Calculated properties

tetragonal Fe₃PdAl₄ (P4/mmm) was studied in r²SCAN, where its largest atomic magnetic moment equals 2.22 μB, its spontaneous magnetization equals 0.00 T, its modulus of the electron spin polarization P(EF) equals 0.00 % and its E(lowest non-FM order) − E(FM) equals -74 meV per magnetic atom.

tetragonal Ta₁₇Se₄S₃ (P4mm) was studied in r²SCAN, where its magnetic moment per atom equals 0.00 μB/atom.